Simulation summary

At the r²SCAN on r²SCAN+rVV10 geometries level, a free-standing HfO2 slab (parent phase: polar orthorhombic Pca21, orientation: (111), cation layers: 8) (clean slab with relaxed in-plane lattice vectors, areas from the initial (as-cut) cell, polar axis along [001]) (remark: not checked against measurements; includes the effect of the field from its faces' net charge) shows a slab energy in excess of the bulk crystal divided by the total area of both surfaces of 1.607 J m⁻² and an energy difference E − Em (m: bulk monoclinic P21/c phase) of 343.3 meV per cation.

According to PBEsol on r²SCAN+rVV10 geometries, a free-standing (111) film of 5 cation layers cut from non-polar orthorhombic (Pbcn) ZrO2 (indexed on a 5.0 × 5.6 × 5.2 Å cell, in-plane lattice relaxed, with areas as cut, bare) (remark: not checked against measurements; the Pbcn crystal isn't quite a minimum; the film left that phase as it relaxed, and what it became depends on the search) has a slab energy in excess of the bulk crystal divided by the total area of both surfaces of 0.509 J m⁻², an energy difference E − Em (m: bulk monoclinic P21/c phase) of 312.7 meV per cation and an absolute vacuum-level difference between the two surfaces of 0.00 eV.